## Mg5Pd4Sn (space group P4/mmm, #123)
DFT-r2SCAN results
hyperbolic bandwidth: 0.00 eV
mean imaginary dielectric constant ε₂ due to interband transitions at wavelengths of 800 to 2500 nm: 42

## TaNi6Sn (space group P4/mmm, #123)
DFT-r2SCAN results
hyperbolic bandwidth: 0.00 eV
mean imaginary dielectric constant ε₂ due to interband transitions at wavelengths of 800 to 2500 nm: 50

## AcSbS (space group P4/nmm, #129)
r²SCAN+rVV10 results
hyperbolic bandwidth: 0.97 eV
mean imaginary dielectric constant ε₂ due to interband transitions at wavelengths of 800 to 2500 nm: 6.2

## YScPdAg (space group P4mm, #99)
DFT-r2SCAN results
hyperbolic bandwidth: 0.00 eV
mean imaginary dielectric constant ε₂ due to interband transitions at wavelengths of 800 to 2500 nm: 16

## La4PtAg2In (space group R-3m, #166)
DFT-r2SCAN results
hyperbolic bandwidth: 0.00 eV
mean imaginary dielectric constant ε₂ due to interband transitions at wavelengths of 800 to 2500 nm: 34

## Au6AlGe2 (space group C2/m, #12)
DFT-r2SCAN results
hyperbolic bandwidth: 0.00 eV
mean imaginary dielectric constant ε₂ due to interband transitions at wavelengths of 800 to 2500 nm: 55

## YAgGa5 (space group P4/mmm, #123)
DFT-r2SCAN results
hyperbolic bandwidth: 0.00 eV
mean imaginary dielectric constant ε₂ due to interband transitions at wavelengths of 800 to 2500 nm: 48

## Zn5Ga7 (space group C2/m, #12)
DFT-r2SCAN results
hyperbolic bandwidth: 0.00 eV
mean imaginary dielectric constant ε₂ due to interband transitions at wavelengths of 800 to 2500 nm: 94

## Ca3Y4S8 (space group C2/m, #12)
DFT-r2SCAN results
hyperbolic bandwidth: 0.00 eV
mean imaginary dielectric constant ε₂ due to interband transitions at wavelengths of 800 to 2500 nm: 0.89

## La3Cu4Zn4 (space group Immm, #71)
DFT-r2SCAN results
hyperbolic bandwidth: 0.00 eV
mean imaginary dielectric constant ε₂ due to interband transitions at wavelengths of 800 to 2500 nm: 52

## Ti2V5Mo4 (space group C2/m, #12)
DFT-r2SCAN results
hyperbolic bandwidth: 0.00 eV
mean imaginary dielectric constant ε₂ due to interband transitions at wavelengths of 800 to 2500 nm: 51

## Ca2Ag3Al (space group P6_3/mmc, #194)
DFT-r2SCAN results
hyperbolic bandwidth: 0.00 eV
mean imaginary dielectric constant ε₂ due to interband transitions at wavelengths of 800 to 2500 nm: 50

## La3Al4Sn2 (space group C2/m, #12)
DFT-r2SCAN results
hyperbolic bandwidth: 0.00 eV
mean imaginary dielectric constant ε₂ due to interband transitions at wavelengths of 800 to 2500 nm: 25

## YFeNi (space group Imma, #74)
DFT-r2SCAN results
hyperbolic bandwidth: 0.00 eV
mean imaginary dielectric constant ε₂ due to interband transitions at wavelengths of 800 to 2500 nm: 39

## Ca2LaAg3 (space group Cmmm, #65)
DFT-r2SCAN results
hyperbolic bandwidth: 0.00 eV
mean imaginary dielectric constant ε₂ due to interband transitions at wavelengths of 800 to 2500 nm: 25

## Sr2CaNi7B2 (space group R-3m, #166)
DFT-r2SCAN results
hyperbolic bandwidth: 0.00 eV
mean imaginary dielectric constant ε₂ due to interband transitions at wavelengths of 800 to 2500 nm: 43

## SmFe2Ge2 (space group I4/mmm)
DFT-r2SCAN results
hyperbolic bandwidth: 0.00 eV
mean imaginary dielectric constant ε₂ due to interband transitions at wavelengths of 800 to 2500 nm: 26

## Ti6NiP2 (space group P-62m, #189)
DFT-r2SCAN results
hyperbolic bandwidth: 0.00 eV
mean imaginary dielectric constant ε₂ due to interband transitions at wavelengths of 800 to 2500 nm: 38

## YCu2Al9 (space group I4_1/amd, #141)
DFT-r2SCAN results
hyperbolic bandwidth: 0.00 eV
mean imaginary dielectric constant ε₂ due to interband transitions at wavelengths of 800 to 2500 nm: 97

## Zr5InBi3 (space group P63/mcm)
DFT-r2SCAN results
hyperbolic bandwidth: 0.00 eV
mean imaginary dielectric constant ε₂ due to interband transitions at wavelengths of 800 to 2500 nm: 42

## NbRhGa (space group P6_3/mmc, #194)
DFT-r2SCAN results
hyperbolic bandwidth: 0.00 eV
mean imaginary dielectric constant ε₂ due to interband transitions at wavelengths of 800 to 2500 nm: 36

## SrCaY2Te4 (space group P2/m, #10)
r²SCAN+rVV10 results
hyperbolic bandwidth: 0.00 eV
mean imaginary dielectric constant ε₂ due to interband transitions at wavelengths of 800 to 2500 nm: 2.9

## Mg2PdGa (space group P6_3/mmc, #194)
DFT-r2SCAN results
hyperbolic bandwidth: 0.50 eV
mean imaginary dielectric constant ε₂ due to interband transitions at wavelengths of 800 to 2500 nm: 19

## LaPt2In3 (space group P6/mmm)
DFT-r2SCAN results
hyperbolic bandwidth: 0.00 eV
mean imaginary dielectric constant ε₂ due to interband transitions at wavelengths of 800 to 2500 nm: 17